Computed values

1. GeSb₂S₄, 2D sheet, two stacked monolayers, same orientation, sulfur above deeper-lying sulfur: DFT-LDA (remark: doubtful) work function Φ 4.83 eV
2. YCl (yttrium monochloride), 2D sheet, parallel-stacked bilayer, Cl on top of Cl: PBE+D3(BJ) work function Φ 4.77 eV